- SnS/HfSeS bilayer: HSE06 with r²SCAN's spin-orbit shift calculated bandgap of the bottom layer 1.411 eV, calculated bandgap of the top layer 2.126 eV
- GaS/ZrNCl bilayer: HSE06 with r²SCAN's spin-orbit shift calculated bandgap of the bottom layer 2.881 eV, calculated bandgap of the top layer 3.297 eV